Calculated properties

We ran DFT-r2SCAN on antimony incorporated on the phosphorus sublattice in Be₂GeSiP₄ in I4̄, no. 82 (1 in every 16 substituted) and found that its energy of substitution is 1.5 eV. We ran DFT-PBEsol on Ti₃IrO in Cmcm, no. 63 and found that its density of states N(E) averaged over approximately EF ± 0.4 eV is 0.672 states/eV per atom, its Voigt–Reuss–Hill shear modulus is 96.61 GPa, its VRH-averaged elastic modulus E is 251.5 GPa, its Poisson's ratio (Voigt–Reuss–Hill average) is 0.302, its polycrystalline longitudinal sound velocity is 6.184 km s⁻¹ and its polycrystalline transverse sound velocity is 3.295 km s⁻¹. We ran rVV10 on sodium incorporated on the arsenic sublattice (6-fold site) in arsenic triselenide in C2/m, no. 12 (1 in every 12 substituted) and found that its energy of substitution is -0.4 eV. We ran vdW-DF3-opt2 on a neutral nickel vacancy defect (site 1 of 3) in MoNi₇ in P6̄m2, no. 187 (24-atom supercell) and found that its density of states N(E) averaged over approximately EF ± 0.4 eV is 1.375 states/eV per atom.